Calculated properties

ordered Sn₀.₅Si₀.₅O₂ [F-43m], under 1 GPa by RPBE -> electron band mass 0.49 mₑ
anatase (titania), under 9 GPa by DFT-PBEsol -> electron band mass 0.52 mₑ; vs experimental value: TiO2 (anatase, I41/amd) at ambient pressure: electron mass = 1 m_e (approximate)
SnSi₅C₆ [P3m1], (0001) biaxial strain, ε = +2.4% by GLLB-SC -> electron band mass 0.43 mₑ
ordered Sc₀.₆In₀.₄N [I4/mmm], +2.25% uniaxial deformation along [001], cell otherwise fixed by DFT (r2SCAN) -> electron band mass 0.35 mₑ
ScTlS₂ (scandium thallium sulfide) [P6₃/mmc], [0001]–[1-100] shear strain: +1.8% by DFT (r2SCAN) (remark: doubtful) -> electron band mass 1.40 mₑ
Pb₂MgSe₂Te [P-3m1] by DFT (LDA) -> electron band mass 0.20 mₑ
ordered GaP₀.₈As₀.₂ [R3m] by DFT-PBE -> electron band mass 0.19 mₑ
BaSrHfTiO₆ [P4₂/mmc] by DFT-PBEsol -> electron band mass 0.61 mₑ
ZnGeO2 [P4/nmm] by DFT (r2SCAN) -> electron band mass 0.61 mₑ
LiAgF₄ (lithium silver fluoride) [P2₁/c], under uniaxial strain of +3% in the [100] direction by DFT (r2SCAN) (remark: doubtful) -> electron band mass 3.56 mₑ
TiPtS4 [P2/m] by PBE+D3(BJ) (remark: doubtful: the gap is so narrow that the bands may be inverted) -> electron band mass 0.41 mₑ
B₄P₂AsSb [Cm] by DFT (LDA) (remark: doubtful) -> electron band mass 0.30 mₑ
Sr₂TiSnO₆ (strontium titanium tin oxide) [I4/m], using the Sr₂HfSnO₆ cell parameters by mBJ -> electron band mass 0.52 mₑ
strontium dicarbide-II by DFT-PBE -> electron band mass 0.53 mₑ
MgY₂S₄ (magnesium yttrium sulfide) [P-6m2] by MS2 -> electron band mass 0.75 mₑ
AlBN₂ [Pmma], under 1.5 GPa by DFT (LDA) -> electron band mass 0.53 mₑ
ordered InP₀.₅As₀.₅ [Pm] by RPBE+D3 (remark: doubtful: the gap is so narrow that the bands may be inverted) -> electron band mass 0.02 mₑ
Ga2AlPAs2 [Pm], -1% biaxial strain in the (001) plane by DFT-PBEsol -> electron band mass 0.17 mₑ
Ba₂SnTiO₆ (barium tin titanium oxide) [Fm-3m], under uniaxial strain of -3% in the [110] direction by DFT-PBE (remark: doubtful) -> electron band mass 0.50 mₑ
GaB₂N₂P [P3m1] by DFT (r2SCAN) -> electron band mass 0.41 mₑ
Ba₂SrTi₃O₉ (barium strontium titanium oxide) [P-3m1], under uniaxial strain of -2% in the [11-20] direction by DFT-PBE -> electron band mass 0.58 mₑ
AlB₃As₄ [Pmm2] by rev-vdW-DF2 (remark: doubtful) -> electron band mass 0.28 mₑ
Mg₃CdZn₂Te₆ (magnesium cadmium zinc telluride) [P3m1] by MS2 -> electron band mass 0.13 mₑ
ordered GaP₀.₇₅As₀.₂₅ [Amm2] by DFT-PBE (remark: doubtful) -> electron band mass 0.17 mₑ